First-principles data

crystal  case  method  distance from the Bi atom to its nearest neighbour, P (charge 0) [Å]  displacement of the Bi atom from the lattice site (charge 0) [Å]
3C-gallium phosphide  Bi(Ga)  r2SCAN  2.66  0.32